With r2SCAN, we obtain for Ag2AlBO4 (P21/c) a theoretical density of 5.99 g cm⁻³, an energy relative to competing phases of 36 meV per atom and a cohesive energy of 5.26 eV/atom.